Calculated properties

crystal  system  functional  remark  result
imidazole adsorbed on amorphous SiO2 with 2.1 OSiMe3 and 2.1 OH per nm²  undissociated, 0.69 molecules/nm²  RPBE-D3//r2SCAN+rVV10  not checked against measurements; distant slab atoms move, so it may depend on the cell's size; one small patch, and a learned potential made the glass; the surface is metastable, as it has a lower form  adsorption energy, defined as E(adsorbate/surface) − E(surface) − E(free adsorbate) -0.74 eV
ruthenium acetylacetonate Ru(acac)3 on ruthenium (0001) precovered with aluminum at 13.2 atoms/nm²  1.59 nm² cell, acac: acetylacetonate  RPBE//rev-vdW-DF2  the same calculation in rev-vdW-DF2 missed its lab check on clean surfaces; the search may have missed a lower arrangement of the layer  energy of adsorption (negative = exothermic) 0.32 eV
NF3 adsorbed on the clean m-HfO2(-111) surface  undissociated, 0.76 molecules/nm²  r2SCAN+rVV10  not checked against measurements; at best metastable, as a reacted form is lower in r2SCAN+rVV10  adsorption energy, defined as E(adsorbate/surface) − E(surface) − E(free adsorbate) -0.51 eV
SiH2Cl2 on the fully Si–CH3 terminated Si(111) surface  undissociated, 0.87 molecules/nm²  rev-vdW-DF2//r2SCAN+rVV10  not checked against measurements  adsorption energy, defined as E(adsorbate/surface) − E(surface) − E(free adsorbate) -0.25 eV
adsorbed CH3 on hydroxylated alpha-Al2O3(0001), 15.3 bridging OH/nm²  undissociated, 0.73 molecules/nm²  rev-vdW-DF2//r2SCAN+rVV10  not checked against measurements  adsorption energy, defined as E(adsorbate/surface) − E(surface) − E(free adsorbate) -0.21 eV
H2 on non-crystalline Si3N4 with surface densities of 4.3 NH2 and 4.3 NH per nm²  undissociated, 0.86 molecules/nm²  HSE06-D3//r2SCAN+rVV10  not checked against measurements; one small patch, and a learned potential made the glass; the surface is metastable, as it has a lower form  adsorption energy, defined as E(adsorbate/surface) − E(surface) − E(free adsorbate) -0.13 eV
SiH3(NMe2) adsorbed on bare InP(110)  undissociated, 0.68 molecules/nm²  r2SCAN+rVV10  this method missed its lab check  adsorption energy, defined as E(adsorbate/surface) − E(surface) − E(free adsorbate) -1.06 eV
MoOI adsorbed on O-precovered Mo(110) with 10.7 O atoms per nm²  A = 1.12 nm²  optB88-vdW//rev-vdW-DF2  the same calculation in rev-vdW-DF2 missed its lab check on clean surfaces; the layer rearranges into a higher form than its reference, and a lower one may exist; the layer has a lower arrangement that the search missed  energy of adsorption (negative = exothermic) -4.64 eV; E_ads − E_ads(clean surface), positive if weaker 1.80 eV